{"compound": "amorphous InGaZnO₄ generated with a cooling rate of 3 K/ps", "system": "Zn atom (bonded to 5 O at 1.91 to 2.45 Å), quenched, defect-free, sample ID 1", "method": "LAK on r²SCAN geometries", "remark": "such values missed their lab check; a learned potential made the glass; the sign means little, as η is near 1", "quadrupole coupling C_Q of ⁶⁷Zn [MHz]": 19.0}